Calculated properties

a-SiO2 surface terminated by 4.1 Si-CH3 nm⁻², reaction SiMe3(NMe2) → SiMe3* + NMe2* (opening one of the surface's Si-O bonds; SiMe3(NMe2) = (dimethylamino)trimethylsilane), surface cell area 1.45 nm²
functional: r2SCAN+rVV10
remark: this method missed its lab check on barriers; a higher saddle may lie on the way; an unconfirmed saddle; may include the release of crowding strain; one patch of a glass that a learned potential made; the slab may have a lower form
activation barrier (from the adsorbed state): 1.51 eV
transition-state energy (relative to the separated reactants): 0.90 eV